Compound & Case & Theory & Remark & Bader charge on that O atom [e] \\
\hline
interstitial O in amorphous In-Ga oxide (In:Ga = 1:5) & charge -1, with O bonded to Ga at 2.00 Å, Ga at 2.01 Å, In at 2.11 Å & r2SCAN & a learned potential made the glass & -1.02 \\